DFT results

When Ba4Bi3SbO12 (space group C2/m) is calculated with r²SCAN, the hole effective mass at 3° from [10−1] is 3.4 m₀ and the hole mass m_h (⊥ to that direction) is 0.55 m₀.
When Co3Mn3Nb2O16 (space group P1) is calculated with r2SCAN+U, the m_e* is 7.10 m₀.
We ran r²SCAN on MoNi9In2 (space group P4/mmm) and found that its CIELAB lightness L* is 84, its color coordinate a* is -1, its color parameter b* is 2 and its chroma in the CIE L*a*b* colour space is 2.
When KCaUBr6 (space group P-31c) is calculated with r2SCAN+U, the formation energy per atom is -2.0 eV atom⁻¹.
We ran r2SCAN+rVV10 on Y4GeSb2Te (space group P2/m) and found that its CIELAB lightness L* is 68, its color coordinate a* is 0.00, its color parameter b* is 5 and its chroma in the CIE L*a*b* colour space is 5.
When langasite-type BNGS is calculated with r²SCAN, the average volume of barium atoms by Bader partitioning is 24.0 Å³, the average volume of gallium atoms by Bader partitioning is 8.4 Å³, the average volume of niobium atoms by Bader partitioning is 8.8 Å³, the average volume of silicon atoms by Bader partitioning is 2.9 Å³ and the average volume of oxygen atoms by Bader partitioning is 15.4 Å³.
We ran r²SCAN on Ni4PtZn3 (space group Pmma) and found that its (ρλ)_max (worst transport axis) is 15.2 ×10⁻¹⁶ Ω m² and its current spin polarisation P is 33 %.
We ran r2SCAN+U on CoPt2O6 (space group P-31m) and found that its average volume of cobalt atoms by Bader partitioning is 8.9 Å³, its average volume of platinum atoms by Bader partitioning is 11.9 Å³ and its average volume of oxygen atoms by Bader partitioning is 10.6 Å³.